First-principles data

When a GaS monolayer on a polar single-layer α-In2Se3 substrate (2×2 on √3×√3 R30°, polar layer lattice-matched by strain and polarized toward GaS, contact on its tetrahedral side) is calculated with rev-vdW-DF2 (remark: not checked against measurements), the E_CBM(GaS) − E_CBM(polar layer) is 0.796 eV and the conduction band minimum of GaS relative to the vacuum level below the polar layer is -5.117 eV.
We ran DFT-HSE06 on a stack of pseudomorphic Si on Si0.75Ge0.25(001) (interface-2) (remark: not checked against measurements) and found that its conduction band offset (CBM of Si less that of Si0.75Ge0.25) is -0.19 eV.